DFT results

r2SCAN gives hexagonal GaAuLa (P-6m2) an average Bader charge of La of 1.57 e, an average Bader charge of Au of -1.27 e and an average Bader charge of Ga of -0.30 e.